formula  space group  system  functional  remark  result
zincblende zinc telluride  -  H_i, charge +1, C3v symmetry, local vibrational mode: the 2nd highest of 2, a bend or wag of H across its bonds to Te and Zn, 2-fold degenerate  DFT-r2SCAN  less sure, as it changed much with one k-point  share of the mode's kinetic energy (on the defect's H) 0.92
cubic Y2O3  Ia-3  Hf on Y's site next to interstitial H, charge 0, C1 symmetry, local vibrational mode: the 3rd highest of 3  DFT-r2SCAN  -  share of the mode's kinetic energy (on the defect's H) 0.94; angle of the motion from a ⟨111⟩ direction (for the defect's H) 5 degrees